Simulation summary

[r²SCAN] MnAlSi (I4mm), (110) surface, MnAlSi-terminated, with MnAlSi beneath, from the bulk band edges: ionization energy = 4.37 eV
[r²SCAN] CrCoPt₂ (P4/mmm), (100) surface, CoPt-terminated, with CrPt beneath: work function = 4.80 eV
[r²SCAN] Sr₂Mn₃As₂O₂ (I4/mmm): net magnetic moment = 0.00 μB/atom
[r²SCAN] Au₂NbVS₄ (P6̄m2), (0001) surface, Au-terminated, with S and Nb beneath: work function = 5.70 eV
[r2SCAN+rVV10 with HSE06 band edges] I-Cu2WS4 (I-42m), F on S's site, in the growth that favours it most: formation energy with Fermi level in mid gap = 1.98 eV
[HSE] Cu₂CdGeSe₃S (Cm), Li incorporated on the Cd sublattice (LiCd): transition level above valence band (0/-1) = 0.04 eV, transition level below conduction band (0/-1) = 0.98 eV
[r²SCAN] NiRhGe (Pnma), disordered solid solution: formation energy = -0.36 eV/atom
[r2SCAN+rVV10] SnBS₃ (P2₁/c): computed layer band gap = 2.35 eV, computed layer least direct gap = 2.41 eV, computed layer band gap with spin-orbit coupling = 2.33 eV